Simulation summary

α-cristobalite SiO₂(101) slab terminated by 4.9 single Si–OH groups per nm² of surface, etch step (*O)3Si(SH) + HF(g) + H2O(g) → (*O)2SiF(SH) + *OH + H2O(g) (HF breaking the Si-O back bond, with H2O as the proton's relay), cell area 1.63 nm² by RPBE//r²SCAN+rVV10 (remark: r2SCAN+rVV10 missed its lab check on barriers) → E(TS) − E(adsorbed reactants) 1.66 eV, TS energy relative to isolated reactants 0.88 eV, E(TS) − E(adsorbed products) 0.06 eV
F-terminated Si(111) with one F per top-layer Si atom, etch step (*Si)2SiF2 + HF(g) → (*Si)SiF3 + *SiH (HF breaking the Si-Si back bond; once the site has reacted with 1 F2), 1.15 nm² supercell by rev-vdW-DF2//r²SCAN+rVV10 (remark: r2SCAN+rVV10 missed its lab check on barriers; an adsorbed atom starts beneath the surface) → forward activation barrier starting from the adsorbed reactant 1.25 eV, transition state energy with respect to the separated reactants 1.10 eV, overall energy barrier (largest energy rise from any state to any later state) 1.25 eV